Simulation summary

DFT (PBEsol) predicts that PtCoNi6 in P4/mmm has a mass per unit volume of 11.39 g/cm^3, a mean distance to the closest neighbouring atom of 2.455 angstrom, a lattice constant a of 3.544 angstrom, a c lattice constant of 7.040 angstrom and an average nearest-neighbor distance at the 12-coordinate Pt site of 2.541 angstrom.